Simulation summary

DFT-r2SCAN predicts that Th<sub>2</sub>CO<sub>2</sub> (P-3m1) has a mean atomic volume of 16.7 Å^3/atom.